DFT results

Calculations on As on Ga's site next to C on As's site in zinc-blende GaAs (F-43m) (in its lowest form at each charge) with HSE yield a relaxation volume (charge -1, Fermi level at the valence band top) of -17.2 Å³, a relaxation volume (charge -1, Fermi level at the conduction band bottom) of -35.9 Å³, a slope of the formation energy with tensile biaxial strain in the (001) plane (charge -1, Fermi level at the valence band top) of 89 meV/%, a slope of the formation energy with tensile strain under uniaxial stress along [110] (charge -1, Fermi level at the valence band top, minimum over orientations) of 37 meV/% and a slope of the formation energy with tensile strain under uniaxial stress along [110] (charge -1, Fermi level at the valence band top, maximum over orientations) of 50 meV/%.
Calculations on a Ga atom (bonded to 4 O; 3.31 Å from the defect) at an O vacancy holding one H (charge +1; as H on metal; the missing O was bonded to 2 In, 1 Ga and 1 Zn; nearest metals Ga at 1.9 Å, Zn at 2.1 Å, In at 2.3 Å, In at 2.7 Å and In at 3.2 Å) in amorphous InGaZnO_x (In/Ga/Zn molar ratio 3/2/1) with r²SCAN (remark: not checked against measurements; a learned potential made the glass; without the cell's charged background, about 0.2 eV higher per unit of positive charge; with the core hole its sign may differ) yield an initial-state Ga 1s binding-energy shift (relative to its element's mean in the defect-free film) of 0.00 eV and an initial-state Ga 1s binding-energy shift (relative to the same atom without the defect) of 0.10 eV.